Simulation summary

1. monoclinic chromium(III) chloride (CrCl$_{3}$) (C2/m), 2D form, 2L: vdW-DF energy of cleavage 0.3 J/m²
2. β-germanium nitride: PET-MAD-S 1.6+D3(BJ) (machine-learned potential) ΔH$_{f}$ -0.2 eV per atom; vs expt.: Ge3N4 (phase not stated): formation enthalpy = -0.0917 eV/atom (298 K)
3. tetragonal germanium (Ge) (P4$_{3}$2$_{1}$2), (001) surface plane, 8.9 Å thick hydrogen-passivated film: DFT (PBE) E$_{vac}$ − E$_{CBM}$ 3.8 eV
4. orthorhombic GeC$_{3}$ (Imm2), (100) surface plane, film thickness 5.7 Å: DFT (PBEsol) ⟨d$_{NN}$⟩ 1.571 Å, distance between the top and bottom atomic planes of the slab 4.663 Å, minimum interatomic distance 1.356 Å
5. TaSeTe (P-6m2), Bi substituting for Ta (next to 6 Te), 1 in 8: DFT (r2SCAN) (remark: doubtful: it includes the strain energy of another functional's geometry) substitutional energy 2.6 eV
6. cubic K$_{3}$CsCl$_{4}$ (Pm-3m): DFT (PBE) highest zone-center phonon frequency of the computed cell 158.8 cm⁻¹, excess enthalpy over a mechanical mixture of Fm-3m KCl and Fm-3m CsCl 32.59 meV atom⁻¹, G$_{Hill}$ 7.89 GPa, Young's modulus (Voigt–Reuss–Hill average) 20.12 GPa, VRH Poisson's ratio 0.275, longitudinal wave velocity of the polycrystalline aggregate 3.361 km s⁻¹
7. orthorhombic CuAg$_{2}$Co (Ama2), (100) surface plane, film thickness 6.5 Å: DFT (PBEsol) calculated bandgap energy 0.0 eV
8. trigonal TaSi$_{5}$C$_{6}$ (P3m1), $\mathrm{P_{C}}$ (site 1 of 6), doped with 16.7% phosphorus: DFT (r2SCAN) cell length a 3.173 Å, lattice parameter c 17.25 Å, average bond length at the dopant site (4 nearest neighbors) 2.408 Å, relative change in volume per atom 14.17 %
9. Ti$_{2}$Hf, slab model of the (100) surface, roughly 7 Å in thickness, a {111} face of the cubic parent, outermost titanium substituted with niobium: DFT (PBEsol) vacuum work function 4.6 eV
10. tetragonal Cu$_{4}$SiGeO$_{8}$ (I-4m2): DFT (PBEsol) density ρ 5.340 g/cm³, ⟨d$_{NN}$⟩ 1.791 Å, cell length a 5.514 Å, mean separation ⟨d⟩ between silicon and its 4 closest neighbors 1.662 Å
11. ilmenite-type magnesium metagermanate (R-3), (0001) surface plane, film thickness 13.8 Å: rigid-ion Morse (force field) surface energy γ 1.2 J/m²
12. monoclinic chromium thiophosphate (CrPS$_{4}$) (C2/m), 2D form, 2L: rev-vdW-DF2 E$_{vac}$ − E$_{CBM}$ 5.3 eV
13. antiperovskite PbCa$_{3}$O, $\mathrm{P_{O}}$, site fraction 1/7: DFT (r2SCAN) cell length a 4.926 Å, average bond length at the dopant site (6 nearest neighbors) 2.632 Å, relative change in volume per atom 4.986 %
14. rhombohedral calcium cyanamide (CaCN$_{2}$) (R-3m), (11-20) surface plane, film thickness 7.4 Å: LAK valence band maximum below the vacuum level 4.7 eV
15. YZnAsO (P4/nmm), (100) surface, 4.0 Å film: DFT (PBE) E$_{vac}$ − E$_{CBM}$ 3.2 eV
16. tetragonal VTa$_{2}$C$_{3}$ (I4/mmm): DFT (PBEsol) (remark: without LO-TO splitting) highest-frequency Γ mode without LO–TO splitting 769 cm⁻¹
17. Ta3MoCo2 (Fmm2): DFT (PBE) cell length a 4.922 Å, b-axis length 8.690 Å, lattice parameter c 8.518 Å, density ρ 13.79 g/cm³, ⟨d$_{NN}$⟩ 2.551 Å, minimum interatomic distance 2.461 Å
18. trigonal Al$_{2}$GaCu$_{2}$ (P3m1), (11-20) surface plane, film thickness 6.2 Å: PET-OMat-S (machine-learned potential) surface energy γ 0.9 J/m²
19. TiNiSi (F-43m): DFT (PBEsol) c$_{44}$ 109.3 GPa, VRH Poisson's ratio 0.254, longitudinal wave velocity of the polycrystalline aggregate 7.565 km s⁻¹, isotropic aggregate V$_{S}$ 4.342 km s⁻¹, Θ$_{D}$ (elastic) 596.0 K
20. rhombohedral GaInAsSb (R3m), (11-20) surface plane, film thickness 8.5 Å: PET-OMAD-S (machine-learned potential) surface energy γ 0.4 J/m²
21. Hf2S (P63/mmc), neutral C interstitial, 24-atom cell, Hf-rich: DFT (PBE) (remark: doubtful: it includes the strain energy of another functional's geometry) formation energy E$_{f}$ -1.6 eV
22. In2Si2O7 (C2/m): PBEsol+D3(BJ) (remark: doubtful: it includes the strain energy of another functional's geometry) ΔH$_{f}$ -2.3 eV per atom
23. rhombohedral Zn$_{4}$CdSe$_{5}$ (R3m), (11-20) surface plane, film thickness 8.1 Å: DFT (PBEsol) E$_{vac}$ − E$_{CBM}$ 4.0 eV
24. BiInSe3, sheet: hybrid DFT (HSE06) valence band maximum below the vacuum level 6.2 eV